{"compound": "adsorbate-free TiN(100) versus a-Si3N4 with coverages of 4.3 NH2 nm⁻² and 4.3 NH nm⁻²", "system": "initial uptake of RuO4 with no inhibitor, at 10 Pa precursor", "method": "transition-state theory on rev-vdW-DF2//r2SCAN+rVV10 (no better than guessing on published processes)", "remark": "this method missed its lab check on sticking probabilities; first steps on ideal surfaces, not a film's selectivity; one patch of a glass that a learned potential made; the limits are for a further step that takes 1 s or no time; the slab has a lower form; this approach missed its lab check on selectivity; uptake on TiN(100) may be too high", "lower-bound log₁₀ uptake-rate ratio, TiN(100)/Si3N4, at 350 °C": 7.8, "log10(r_TiN(100)/r_Si3N4) upper bound (350 °C)": 10.1}